compound, space group, case, functional, remark, result, observed
willemite-II Si3N4, I-43d, "neutral N vacancy, 28-atom cell", GGA-PBEsol, -, mean outward NN displacement Δr around the defect -0.064 angstrom; largest displacement of a host atom 0.079 angstrom, -
white tin (tin), -, "(001)-oriented surface, 6.3 Å film", r²SCAN+rVV10, doubtful, work function φ 4.21 eV, "Sn (β, I41/amd): work function = 4.39 eV (photoelectric threshold)"
tetragonal SrZrIn6, P4/mmm, -, r²SCAN, -, ΔHf -0.34 eV per atom, -
rhombohedral ordered Ge1.5Si1.5N4, R3, "In_Si, 1 in 6", SCAN, doubtful: it includes the strain energy of another functional's geometry, substitution energy E_sub 4.29 eV, -
hexagonal Sr2PtAgAs2, P-6m2, "v_Pt (q = 0), 24-atom cell", GGA-PBEsol, "doubtful: the average over energy may be far from the value at the Fermi level itself, and can even change the other way", DOS within ~0.4 eV of EF 0.271 states/eV per atom, -
monoclinic SnGeSSe3, Pm, "freestanding sheet, 1 layer", r²SCAN+D3(BJ), -, ΔHf -0.24 eV per atom, -
orthorhombic MgZn2O3, Cmc21, -, SevenNet-l3i5 (machine-learned potential), -, average volume per atom 12.4 Å^3/atom, -
rhombohedral ordered Sn0.2Si0.8C, R3m, -, GGA-PBE, -, calculated largest energy gap near the Fermi level 1.084 eV; calculated gap between the highest occupied and lowest unoccupied levels 1.084 eV, -